Within r2SCAN with HSE06 band edges, Ge on the Al site in α-Al₂O₃ (R-3c) (remark: the host's gap may be too narrow; this method missed its lab check) is found to have a transition level above valence band (+1/-1) of 5.64 eV and a transition level below conduction band (+1/-1) of 2.47 eV.
Within HSE06 on r2SCAN geometries, a Zn atom (neighbours O at 1.92, 1.96 and 1.97 Å; H at 1.68 and 1.78 Å; nearest metal Ga at 3.10 Å; 1.68 Å from the defect) at an O vacancy holding two H (charge +1; as two H on metals; the missing O was bonded to 2 Ga and 1 Zn; nearest metals Ga at 2.0 Å, Zn at 2.0 Å, Ga at 2.4 Å, Zn at 3.1 Å and Ga at 3.2 Å) in amorphous gallium zinc oxide with an atomic Ga:Zn ratio of 1:1 (remark: a learned potential made the glass; the structure isn't a minimum in HSE06; this form is never the stable one in HSE06) is found to have a net s spin on the atom (in its PAW sphere) of -0.008 electrons, a net p spin on the atom (in its PAW sphere) of 0.003 electrons and a net d spin on the atom (in its PAW sphere) of 0.046 electrons.
gaseous TaMeCl4 (name: tetrachloro(methyl)tantalum) was studied in ωB97M-V//ωB97X-D3(BJ), where its Cl 3p share of the orbital emptied by vertical ionization equals 46 %, its C 2p share of the orbital emptied by vertical ionization equals 35 %, its Ta 5d share of the orbital emptied by vertical ionization equals 11 % and its root-mean-square radius of the orbital emptied by vertical ionization equals 2.1 Å.
Mg/Si co-substituted wurtzite AlN with cation-site fractions of 4.17% Mg and 4.17% Si (0 GPa, one Al₄₄Mg₂Si₂N₄₈ quasirandom supercell, lowest of the unconstrained ferroelectric switching paths found, 48 formula units) was studied in GGA-PBEsol (remark: not checked against measurements), where its switching barrier equals 89.2 meV per formula unit.